With PBEsol, we obtain for the (001) surface of V7W2Mo2 in C2/m (5.7 Å film) an E_surf of 3.3 J m⁻². With r2SCAN+D3(BJ), we obtain for In substituting for Sn (site 1 of 2) in Zr2TiSn2Se10 in P3m1 (1 in 6) a unit-cell parameter a of 3.759 Å, a lattice parameter c of 30.60 Å, a ⟨dNN⟩ (dopant site, 6-fold coordination) of 2.729 Å and a volumetric strain based on volume per atom of -0.746 %. Calculations on a (001) film of AuCuIn (about 14 Å thick (on the ordered crystal's own axes), with Sn for the outermost In) with PBEsol (remark: doubtful) yield an E_vac − EF of 4.5 eV. Calculations on a Ba substitutional on Zr (BaZr) in 1T-Te2Zr in P-3m1 (1 in 9) with TM (remark: doubtful: it includes the strain energy of another functional's geometry) yield a substitution energy E_sub of 1.5 eV. Calculations on Ag11Nb4S16Zn in I-42m with r2SCAN+D3(BJ)-ATM yield a maximum spin magnetic moment on a single atom of 0.286 Bohr magnetons. With PBEsol, we obtain for La2Pt4Ga3Si in P-4m2 a DOS near EF (about ±0.4 eV) of 0.564 states/eV per atom. With PBEsol, we obtain for the (100) face of As2In5PSb2 in I-4m2 (4.4 Å film) a CBM depth below vacuum of 3.9 eV. With MS-B86bl, we obtain for a neutral Br vacancy (VBr) in cubic Br6IrK2 (36-atom cell, from the pure elements) (remark: doubtful: it includes the strain energy of another functional's geometry) a formation enthalpy of 0.7 eV. Calculations on the (11-20) face of CuPt3 in R-3m (8.2 Å film) with MEAM (force field) yield an E_surf of 2.0 J m⁻². With HSE06, we obtain for a Ti substitutional on Ga (TiGa) in Ga2Te3 in I41md (1 in 12) a net spin magnetization integrated over the cell of 1 Bohr magnetons and a maximum spin magnetic moment on a single atom of 0.971 Bohr magnetons. Calculations on AuCs2F6Na in I4/mmm with HSE06 yield a theoretical largest gap near EF of 3.199 eV and a theoretical E_LUMO − E_HOMO of 3.078 eV. With HSE06, we obtain for a N substitutional on O (NO) (site 4 of 8) in Ge2HfO8Ti in Cm (1 in 24) a theoretical largest gap near EF of 3.140 eV, a theoretical E_LUMO − E_HOMO of 3.140 eV, a net spin magnetization integrated over the cell of 1 Bohr magnetons and a maximum spin magnetic moment on a single atom of 0.707 Bohr magnetons. With PBEsol, we obtain for SrCaNH in Imma a volume per atom of 17 A^3/atom. With r2SCAN, we obtain for the (11-20) face of HfN4Nb2V in P3m1 (5.9 Å film) a DOS near EF (about ±0.2 eV) of 0.389 states/eV per atom and a spin polarization near EF of 6.72 %. With PBEsol, we obtain for a Ga substitutional on In (GaIn) in InPd6Sb in P-6m2 (1 in 6) a DOS near EF (about ±0.4 eV) of 0.471 states/eV per atom. With WC, we obtain for a neutral Ti vacancy (VTi) in CNTiZr in R3m (28-atom cell) a DOS near EF (about ±0.4 eV) of 0.217 states/eV per atom. With MS-PBEl, we obtain for B2 AlRu in Pm-3m a DOS near EF (about ±0.4 eV) of 0.745 states/eV per atom. With HSE06, we obtain for Ir2MgO6 in P42/mnm a theoretical bandgap energy of 0.0 eV. With PBEsol, we obtain for ordered CdS0.5Te0.5 in I-42d a Hill shear modulus of 15.55 GPa, an isotropic Young's modulus in the Voigt–Reuss–Hill (VRH) scheme of 42.32 GPa, a single-crystal elastic constant C11 of 62.60 GPa, a single-crystal elastic constant C12 of 44.07 GPa, a single-crystal elastic constant C13 of 44.65 GPa and a single-crystal elastic constant C33 of 62.35 GPa. Calculations on the (11-20) face of Eu2IP in R-3m (8.5 Å film) with PBEsol yield an E_surf of 0.8 J m⁻². Calculations on AuPt6Sn in P4/mmm with HISS yield a DOS near EF (about ±0.4 eV) of 0.658 states/eV per atom. Calculations on the (010) face of Al3CoTi4 in Cm (6.0 Å film) with HISS yield a theoretical bandgap energy of 0.0 eV. Calculations on Pb4S4Se3Sr4Te in R3m with r2SCAN yield a me* of 0.26 m0. With r2SCAN+D3(BJ), we obtain for an ultrathin sheet of InSiTe3 in C2/m (2 layers) an E_vac − E_VBM of 5.5 eV.